Calculated properties

willemite-II N4Si3 in I-43d, no. 220 was studied in revPBE+D3(BJ) (remark: doubtful: it includes the strain energy of another functional's geometry), where its total energy with respect to the P63/m structure equals 54.99 meV per atom.